{"formula": "LaIrGe", "sg": "I41md", "xc": "r2SCAN", "ΔHf [eV/atom]": -0.93}
{"formula": "Li5Zr2N4", "sg": "P-3m1", "xc": "r2SCAN", "ΔHf [eV/atom]": -1.03}
{"formula": "Ru2TaSi", "sg": "Fm-3m", "xc": "r2SCAN", "ΔHf [eV/atom]": -0.53}
{"formula": "CsIn3", "sg": "P63/mmc", "xc": "r2SCAN+rVV10", "ΔHf [eV/atom]": -0.14}
{"formula": "Li5AgAs2", "sg": "P-4m2", "xc": "HSE06", "ΔHf [eV/atom]": -0.66}
{"formula": "Bi(BF4)F2", "sg": "P1", "xc": "r2SCAN+rVV10", "ΔHf [eV/atom]": -2.85}
{"formula": "KBeP", "sg": "P4/nmm", "xc": "HSE06", "ΔHf [eV/atom]": -0.45}
{"formula": "Ti2NbZnC", "sg": "P4/mmm", "xc": "PBE", "ΔHf [eV/atom]": -0.39}
{"formula": "B20 RuSi", "experiment": "RuSi (phase not stated): formation enthalpy = -67 kJ/mol (298 K)", "xc": "r2SCAN", "ΔHf [eV/atom]": -0.66}
{"formula": "YPd3B", "sg": "Pm-3m", "xc": "r2SCAN", "ΔHf [eV/atom]": -0.63}
{"formula": "V4MoO13", "sg": "P1", "xc": "r2SCAN", "ΔHf [eV/atom]": -2.37}
{"formula": "Ba6AgInN2", "sg": "P-6m2", "xc": "r2SCAN", "ΔHf [eV/atom]": -0.52}
{"formula": "CaMoO3F2", "sg": "Cc", "xc": "r2SCAN", "ΔHf [eV/atom]": -2.95}
{"formula": "CeAc2O4F2", "sg": "P-3m1", "xc": "r2SCAN+rVV10", "ΔHf [eV/atom]": -3.99}
{"formula": "LiBH4", "sg": "P213", "experiment": "LiBH4 (Pnma): formation enthalpy = -185 kJ/mol", "xc": "r2SCAN", "ΔHf [eV/atom]": -0.36}
{"formula": "PrGaSb2", "sg": "C2221", "xc": "r2SCAN+rVV10", "ΔHf [eV/atom]": -0.79}
{"formula": "CsIn3GaAs2", "sg": "Imm2", "xc": "r2SCAN", "ΔHf [eV/atom]": -0.31}
{"formula": "ordered Rb0.5Na0.5GeI3", "sg": "P21", "xc": "r2SCAN", "ΔHf [eV/atom]": -0.81}
{"formula": "Li7AuN2", "sg": "Cmmm", "xc": "r2SCAN+rVV10", "ΔHf [eV/atom]": -0.44}
{"formula": "Sn3O4", "sg": "Aea2", "xc": "r2SCAN", "ΔHf [eV/atom]": -1.58}
{"formula": "CsTe2O6", "sg": "R-3m", "xc": "r2SCAN", "ΔHf [eV/atom]": -1.29}
{"formula": "Ba3TiS5", "sg": "Pnma", "xc": "r2SCAN+rVV10", "ΔHf [eV/atom]": -2.21}
{"formula": "Ta6Sn2B", "sg": "P-62m", "xc": "r2SCAN", "ΔHf [eV/atom]": -0.20}
{"formula": "LiNbO3-type MgSiO3", "experiment": "MgSiO3 (enstatite, Pbca): formation enthalpy = -1549 kJ/mol (298 K)", "xc": "r2SCAN", "ΔHf [eV/atom]": -2.85}
{"formula": "Li9Cr2F15", "sg": "Cm", "xc": "PBE0", "ΔHf [eV/atom]": -3.06}
{"formula": "Ti3Mo", "sg": "Cmcm", "xc": "r2SCAN", "ΔHf [eV/atom]": 0.00}
{"formula": "Hg2AlPSe2", "sg": "Cc", "xc": "HSE06", "ΔHf [eV/atom]": -0.48}
{"formula": "BaAuSb", "sg": "P-6m2", "xc": "r2SCAN+rVV10", "ΔHf [eV/atom]": -1.04}
{"formula": "Pt3Ga2Al4", "sg": "P-3m1", "xc": "r2SCAN", "ΔHf [eV/atom]": -0.86}
{"formula": "V3BN", "sg": "Cmcm", "xc": "r2SCAN", "ΔHf [eV/atom]": -1.00}
{"formula": "Cu2HgI4", "sg": "P-42m", "xc": "r2SCAN", "ΔHf [eV/atom]": -0.27}
{"formula": "La2NiGeP", "sg": "P63/mmc", "xc": "PBEsol", "ΔHf [eV/atom]": -1.04}